Simulation summary

Crystal, Space group, System, Method, Remark, Result, experiment
Pb2Cd2SeTe3, "Pmmm, No. 47", -, GGA-PBEsol, doubtful, density of states within about 0.2 eV of the Fermi energy 0.214 states/eV per atom, -
ThGeSe, "I4/mmm, No. 139", +2.4% axial strain in the [100] direction, WC, doubtful, density of states within about 0.2 eV of the Fermi energy 0.186 states/eV per atom, -
W3Ge2Si4, Cm, at 8 GPa, SCAN, -, density of states within about 0.2 eV of the Fermi energy 0.082 states/eV per atom, -
KSrNbBiO6, F-43m, -, revTPSS, -, density of states within about 0.2 eV of the Fermi energy 0.176 states/eV per atom, -
CrTaS4, "P-6m2, No. 187", "biaxially strained by +4.5% in the (0001) plane, cell otherwise fixed", DFT-LDA, -, density of states within about 0.2 eV of the Fermi energy 0.609 states/eV per atom, -
TaRu3, "Pm-3m, No. 221", "ε = +1.5% along [110], all other strain components zero", DFT-LDA, -, "density of states within about 0.2 eV of the Fermi energy 1.086 states/eV per atom; mean carrier speed at the Fermi energy 4.941 10⁵ m/s; strain energy E_s 4.655 meV per atom; σ (uniaxial, tension positive) 7.752 GPa", -
B2 CoFe, "Pm-3m, No. 221", pressurized to 6 GPa, rSCAN, -, density of states within about 0.2 eV of the Fermi energy 0.399 states/eV per atom; mean carrier speed at the Fermi energy 5.326 10⁵ m/s; spin polarisation near the Fermi level -32.57 %; largest single-site spin moment (m_max) 3.008 μ_B, "CoFe (Pm-3m) at ambient pressure: ordered moment = 2.9 μB (for Fe, ordered alloy, neutron diffraction and magnetometer)"
Ca3Hf3Cd2C2, "P-4m2, No. 115", -, LAK, -, density of states within about 0.2 eV of the Fermi energy 0.714 states/eV per atom, -
Sc2In, "P6_3/mmc, No. 194", -, SCAN, -, density of states within about 0.2 eV of the Fermi energy 1.265 states/eV per atom, -
NiAs-type nickel bismuthide, -, +1% axial strain in the [0001] direction, optB88-vdW, -, "density of states within about 0.2 eV of the Fermi energy 0.665 states/eV per atom; mean carrier speed at the Fermi energy 6.112 10⁵ m/s; strain energy E_s 0.394 meV per atom; σ (uniaxial, tension positive) 0.627 GPa", -
TiPd2Ir, "Fm-3m, No. 225", -, GGA-PBE, -, density of states within about 0.2 eV of the Fermi energy 0.889 states/eV per atom; mean carrier speed at the Fermi energy 2.777 10⁵ m/s, -
rhombohedral trinickel disulphide, -, +3% (0001) biaxial strain, r2SCAN meta-GGA, -, density of states within about 0.2 eV of the Fermi energy 0.424 states/eV per atom; strain energy E_s 20.20 meV per atom; average in-plane stress (tensile positive) 7.660 GPa, -
VSnSe4, "P-3m1, No. 164", "biaxially strained by +2.25% in the (0001) plane, cell otherwise fixed", DFT-LDA, -, density of states within about 0.2 eV of the Fermi energy 0.562 states/eV per atom; spin polarisation near the Fermi level 74.52 %; largest single-site spin moment (m_max) 1.480 μ_B, -
TaNb2C3, "P-3m1, No. 164", constrained to the TaNb2N3 lattice, GGA-PBEsol, -, density of states within about 0.2 eV of the Fermi energy 0.328 states/eV per atom, -
Mn2SbPSe6, "R3, No. 146", +2.4% (0001) biaxial strain, optB88-vdW, -, density of states within about 0.2 eV of the Fermi energy 0.358 states/eV per atom; spin polarisation near the Fermi level 99.87 %; largest single-site spin moment (m_max) 4.026 μ_B, -
V2CSi, "R-3m, No. 166", -, GGA-PBE, -, density of states within about 0.2 eV of the Fermi energy 1.002 states/eV per atom; mean carrier speed at the Fermi energy 2.841 10⁵ m/s, -